Simulation summary

InGaZnO4 in the amorphous state, O atom (neighbours Zn at 1.92 Å (which has 4 O), Ga at 1.94 Å (4 O), Zn at 1.96 Å (4 O); 2.64 Å from the defect) at an O vacancy holding one H (charge -1; as H on metal; the missing O was bonded to 2 Ga and 1 Zn; nearest metals Ga at 1.9 Å, Zn at 2.1 Å, Ga at 2.7 Å, Ga at 3.1 Å and Zn at 3.4 Å) by r2SCAN (remark: not checked against measurements; a learned potential made the glass; it may ionize in a larger cell; metals trap two of the electrons, and in HSE06 such forms are almost never as stable as charge +1; without the cell's charged background, about 0.2 eV higher per unit of positive charge; with the core hole its sign may differ) -> O 1s binding energy shift in the initial-state approximation, relative to the O mean in the pristine film -0.56 eV, initial-state chemical shift of the O 1s XPS binding energy from the same atom's defect-free value -1.26 eV